Simulation summary

an isolated slab with 6 metal-atom layers built from bulk antipolar Pbca Hf0.5Zr0.5O2 in the (100) orientation (Miller indices referred to a 10.0 × 5.2 × 5.1 Å cell, alternating Hf and Zr planes, under +1.5% biaxial strain, clean surfaces) was studied in r2SCAN+rVV10 (remark: not checked against measurements), where its layer-averaged cation Bader charge (cation layer 1 from the surface, mean of top and bottom) equals 2.58 e, its layer-averaged cation Bader charge (cation layer 2 from the surface, mean of top and bottom) equals 2.66 e and its layer-averaged cation Bader charge (cation layer 3 from the surface, mean of top and bottom) equals 2.67 e.
Within r2SCAN+rVV10, an unsupported (101) slab of rutile TiO2 (space group P42/mnm) containing 6 cation layers (2×1 cell, with 2 × (O replaced by 2 F) on each face per 50 Å² cell) (remark: not checked against measurements) is found to have a layer-averaged cation Bader charge (cation layer 1 from the surface, mean of top and bottom) of 2.35 e, a layer-averaged cation Bader charge (cation layer 2 from the surface, mean of top and bottom) of 2.36 e and a layer-averaged cation Bader charge (cation layer 3 from the surface, mean of top and bottom) of 2.37 e.
a substrate-free ZrO2 film with a thickness of 3 cation layers, cut parallel to the (001) plane of the polar Pca21 crystal (polar c axis, OH⁻ groups added to the positive face and H⁺ ions to the negative face, 1 of each per 27 Å² surface cell) was studied in r2SCAN+rVV10 (remark: not checked against measurements), where its cation Bader charge averaged over cation layer 1 (layer 1 at the positive polar face) equals 2.64 e, its cation Bader charge averaged over cation layer 2 (layer 1 at the positive polar face) equals 2.68 e and its cation Bader charge averaged over cation layer 3 (layer 1 at the positive polar face) equals 2.64 e.
an isolated SnO2(100) slab of 6 cation planes built from the α-PbO2-like Pbcn phase (Miller indices referred to a 4.7 × 5.7 × 5.2 Å cell, clean surface) was studied in r2SCAN+rVV10 (remark: not checked against measurements), where its layer-averaged cation Bader charge (cation layer 1 from the surface, mean of top and bottom) equals 2.44 e, its layer-averaged cation Bader charge (cation layer 2 from the surface, mean of top and bottom) equals 2.59 e and its layer-averaged cation Bader charge (cation layer 3 from the surface, mean of top and bottom) equals 2.60 e.
Within r2SCAN+rVV10, a freestanding polar orthorhombic (Pmn2_1) HfO2 (110) slab with 5 cation layers (hkl in the 3.4 × 5.1 × 3.8 Å cell setting, 4 H2O/47 Å² adsorbed on each face) (remark: not checked against measurements) is found to have a layer-averaged cation Bader charge (cation layer 1 from the surface, mean of top and bottom) of 2.67 e, a layer-averaged cation Bader charge (cation layer 2 from the surface, mean of top and bottom) of 2.66 e and a layer-averaged cation Bader charge (cation layer 3 from the surface, mean of top and bottom) of 2.66 e.
Within r2SCAN+rVV10, a free-standing α-Al2O3(11-20) slab (corundum, R-3c) with 5 cation layers (Miller indices referred to a 4.8 × 4.8 × 13.0 Å cell, clean surface) (remark: not checked against measurements) is found to have a layer-averaged cation Bader charge (cation layer 1 from the surface, mean of top and bottom) of 2.50 e, a layer-averaged cation Bader charge (cation layer 2 from the surface, mean of top and bottom) of 2.52 e and a layer-averaged cation Bader charge (cation layer 3 from the surface, mean of top and bottom) of 2.52 e.
Within r2SCAN+rVV10, an isolated AlN(100) slab of 8 cation planes built from the B1 (Fm-3m) phase (clean surface) (remark: not checked against measurements) is found to have a layer-averaged cation Bader charge (cation layer 1 from the surface, mean of top and bottom) of 2.44 e, a layer-averaged cation Bader charge (cation layer 2 from the surface, mean of top and bottom) of 2.47 e, a layer-averaged cation Bader charge (cation layer 3 from the surface, mean of top and bottom) of 2.47 e and a layer-averaged cation Bader charge (cation layer 4 from the surface, mean of top and bottom) of 2.47 e.
a free-standing wurtzite (P6_3mc) GaN(0001) slab with 2 cation layers (2×2 slab, F⁻ on the positive side and H⁺ on the negative side, each at a coverage of 3 per 35 Å²) was studied in r2SCAN+rVV10 (remark: not checked against measurements), where its cation Bader charge averaged over cation layer 1 (layer 1 at the positive polar face) equals 1.76 e and its cation Bader charge averaged over cation layer 2 (layer 1 at the positive polar face) equals 1.63 e.
a free-standing fluorite-type CeO2 (Fm-3m) nanosheet with (110) faces and 8 cation layers (4 HF adsorbed on each surface per 42 Å² cell) was studied in r2SCAN+rVV10 (remark: not checked against measurements), where its layer-averaged cation Bader charge (cation layer 1 from the surface, mean of top and bottom) equals 2.48 e, its layer-averaged cation Bader charge (cation layer 2 from the surface, mean of top and bottom) equals 2.41 e, its layer-averaged cation Bader charge (cation layer 3 from the surface, mean of top and bottom) equals 2.39 e and its layer-averaged cation Bader charge (cation layer 4 from the surface, mean of top and bottom) equals 2.39 e.
Within r2SCAN+rVV10, a substrate-free (100) film of beta-Ga2O3 (C2/m) made up of 6 cationic layers (orientation referred to a 12.2 Å × 3.0 Å × 5.8 Å cell, 2×1 periodic cell, after adsorption of 2 HF per 35 Å² on each face) (remark: not checked against measurements) is found to have a layer-averaged cation Bader charge (cation layer 1 from the surface, mean of top and bottom) of 1.98 e, a layer-averaged cation Bader charge (cation layer 2 from the surface, mean of top and bottom) of 1.95 e and a layer-averaged cation Bader charge (cation layer 3 from the surface, mean of top and bottom) of 1.96 e.